Calculated properties

1. Hf3Nb5C7N in Amm2: GGA-PBE (remark: doubtful: the cell and its end members may not have kept one structure) E<sub>mix</sub> (ref. Hf<sub>3</sub>Nb<sub>5</sub>N<sub>8</sub> and Hf<sub>3</sub>Nb<sub>5</sub>C<sub>8</sub>, both Amm2) -30.23 meV/atom